Calculated properties

Crystal; Space group; Theory; Average volume per atom [A^3/atom]
Li2CuMn3O8; R-3m; PET-OMat-S (machine-learned potential); 10.3